- Y2BiSe (No. 227), in the Y2BiTe lattice: r2SCAN meta-GGA computed E_g 0.00 eV
- LaAlO3 (No. 11): r2SCAN meta-GGA computed E_g 4.79 eV [experiment: LaAlO3 (amorphous): band gap = 5.6 eV]
- WCr4Al (No. 216): HSE06 hybrid DFT computed E_g 0.00 eV
- Mn2Ga3 (P-3m1), -3.6% biaxial strain in the (0001) plane: v2-sregTM computed E_g 0.00 eV
- B2NSb, isolated sheet: r2SCAN meta-GGA computed E_g 0.35 eV
- Ga5AlN3As3 (P3m1), +2.4% biaxial strain in the (0001) plane: BEEF-vdW computed E_g 0.00 eV
- TiNb3S4Se4 (No. 156), at 4.5 gigapascals: HISS computed E_g 0.00 eV
- HfZrSnTe6 (P3m1): r2SCAN-L computed E_g 0.00 eV